Simulation summary

Formula	Symmetry	Functional	Maximum atomic magnetic moment μ$_{max}$ [μ_B]	Saturation magnetisation μ_0M_s [T]	Unsigned degree of spin polarisation at E$_F$ [%]	min(E$_{non}$-FM) − E$_{FM}$ [meV per magnetic atom]
BaMnNi$_3$ZnInGeAs	P4/nmm, no. 129	DFT-r2SCAN	3.93	0.00	0.00	-410